compound, symmetry, theory, result, measured
FePO4, P21/c, r2SCAN+U shifted to the HSE06 gap, refractive index at 589 nm (nearly perpendicular to the ab plane) 1.59; refractive index at 589 nm (along b) 1.60; refractive index at 589 nm (at 7° from a) 1.60, "FePO4 (phase not stated): refractive index 1.75 (at 589 nm, middle principal value)"
Tl3BiSc2Se6, No. 12, r2SCAN shifted to the HSE06 gap + SOC, refractive index at 589 nm (at 9° from a) 4.17; refractive index at 589 nm (along b) 4.23; refractive index at 589 nm (nearly perpendicular to the ab plane) 4.34, -
AgNiRhF6, P42nm, r2SCAN+U shifted to the HSE06 gap, refractive index at 589 nm (across c) 1.96; refractive index at 589 nm (along c) 1.89, -
ordered Cd0.5Zn0.5Te, No. 122, r2SCAN+rVV10 shifted to the HSE06 gap, refractive index at 589 nm (across c) 3.08; refractive index at 589 nm (along c) 3.06, -
Y3MnInS7, No. 173, r2SCAN shifted to the HSE06 gap, refractive index at 589 nm (across c) 2.60; refractive index at 589 nm (along c) 2.69, -
LiUBr5, No. 15, r2SCAN+U shifted to the HSE06 gap, refractive index at 589 nm (at 58° from a) 1.79; refractive index at 589 nm (along b) 1.83; refractive index at 589 nm (at 30° from c) 1.85, -
RbBaUS4, No. 107, r2SCAN+rVV10 shifted to the HSE06 gap, refractive index at 589 nm (across c) 2.53; refractive index at 589 nm (along c) 2.55, -
Y2SiO4S, Pbcm, r2SCAN shifted to the HSE06 gap, refractive index at 589 nm (along a) 2.10; refractive index at 589 nm (along b) 2.11; refractive index at 589 nm (along c) 2.10, -
Gd2Ge2O7, No. 2, r2SCAN shifted to the HSE06 gap, refractive index at 589 nm (at 40° from c) 1.88; refractive index at 589 nm (at 24° from b) 1.90; refractive index at 589 nm (at 34° from a) 1.91, -
CsZn2InCl8, No. 148, r2SCAN+rVV10 shifted to the HSE06 gap, refractive index at 589 nm (across c) 1.82; refractive index at 589 nm (along c) 1.83, -
BaHfSe2S, No. 123, r2SCAN+rVV10 shifted to the HSE06 gap, refractive index at 589 nm (across c) 3.56; refractive index at 589 nm (along c) 3.63, -
Ag2SbO4, No. 91, r2SCAN shifted to the HSE06 gap, refractive index at 589 nm (across c) 2.16; refractive index at 589 nm (along c) 4.18, -
Rb(NH3)2I, C2/c, r2SCAN+rVV10 shifted to the HSE06 gap, refractive index at 589 nm (nearly perpendicular to the bc plane) 1.66; refractive index at 589 nm (along b) 1.68; refractive index at 589 nm (at 3° from c) 1.71, -
C6H10Cl6O2, P21/c, r2SCAN+rVV10 shifted to the HSE06 gap, refractive index at 589 nm (nearly perpendicular to the ab plane) 1.58; refractive index at 589 nm (along b) 1.68; refractive index at 589 nm (at 6° from a) 1.68, -
Tl3LaTb2Te6, C2/m, r2SCAN+rVV10 shifted to the HSE06 gap, refractive index at 589 nm (along b) 3.38; refractive index at 589 nm (at 5° from a) 3.39; refractive index at 589 nm (nearly perpendicular to the ab plane) 3.42, -
RbTlNiCl6, No. 149, r2SCAN+U+rVV10 shifted to the HSE06 gap, refractive index at 589 nm (across c) 1.86; refractive index at 589 nm (along c) 1.80, -
Bi2CdHfO6, No. 146, r2SCAN shifted to the HSE06 gap + SOC, refractive index at 589 nm (across c) 2.44; refractive index at 589 nm (along c) 2.34, -
BiMoO4Br, C2/m, r2SCAN shifted to the HSE06 gap, refractive index at 589 nm (along b) 2.13; refractive index at 589 nm (along c) 2.27; refractive index at 589 nm (perpendicular to the bc plane) 2.36, -
PbSnAt4, No. 10, r2SCAN shifted to the HSE06 gap + SOC, refractive index at 589 nm (at 14° from c) 3.81; refractive index at 589 nm (along b) 3.95; refractive index at 589 nm (at 14° from a) 3.74, -
ZrO(SO4), No. 62, r2SCAN shifted to the HSE06 gap, refractive index at 589 nm (along a) 1.65; refractive index at 589 nm (along b) 1.73; refractive index at 589 nm (along c) 1.68, -
LiCaPaF8, No. 82, r2SCAN shifted to the HSE06 gap + SOC, refractive index at 589 nm (across c) 1.53; refractive index at 589 nm (along c) 1.57, -
PbMn(PO4)2, No. 12, r2SCAN+U shifted to the HSE06 gap, refractive index at 589 nm (at 33° from a) 2.06; refractive index at 589 nm (along b) 2.11; refractive index at 589 nm (at 29° from c) 2.20, -
Tl2RaO2, R-3m, r2SCAN+rVV10 shifted to the HSE06 gap, refractive index at 589 nm (across c) 2.83; refractive index at 589 nm (along c) 3.02, -
SrPbCr2O8, No. 164, r2SCAN shifted to the HSE06 gap, refractive index at 589 nm (across c) 2.17; refractive index at 589 nm (along c) 2.16, -
AcBiOSe2, P4/nmm, r2SCAN shifted to the HSE06 gap + SOC, refractive index at 589 nm (across c) 3.07; refractive index at 589 nm (along c) 3.12, -
CoAlPaO6, No. 149, r2SCAN+U shifted to the HSE06 gap, refractive index at 589 nm (across c) 2.57; refractive index at 589 nm (along c) 2.53, -
Ag2Pb2US6, No. 12, r2SCAN+rVV10 shifted to the HSE06 gap, refractive index at 589 nm (at 31° from c) 3.24; refractive index at 589 nm (along b) 3.50; refractive index at 589 nm (at 17° from a) 3.57, -
CaPbSiO5, C2/c, r2SCAN shifted to the HSE06 gap, refractive index at 589 nm (at 10° from a) 1.90; refractive index at 589 nm (along b) 1.94; refractive index at 589 nm (at 12° from c) 1.95, -
ordered SrZr0.2Ti0.8O3, No. 65, r2SCAN shifted to the HSE06 gap, refractive index at 589 nm (along a) 2.25; refractive index at 589 nm (along b) 2.25; refractive index at 589 nm (along c) 2.24, -
K2Np2HfSe6, No. 12, r2SCAN+rVV10 shifted to the HSE06 gap, refractive index at 589 nm (perpendicular to the ab plane) 2.34; refractive index at 589 nm (along b) 3.08; refractive index at 589 nm (along a) 3.10, -
WSb3(PO4)6, No. 146, r2SCAN+U shifted to the HSE06 gap, refractive index at 589 nm (across c) 1.73; refractive index at 589 nm (along c) 1.69, -
beta-Pb3(PO4)2, R-3m, r2SCAN+rVV10 shifted to the HSE06 gap, refractive index at 589 nm (across c) 2.12; refractive index at 589 nm (along c) 2.09, "Pb3(PO4)2 (hexagonal): refractive index 1.97 (at 589 nm, in the basal plane), refractive index 1.936 (at 589 nm, along c)"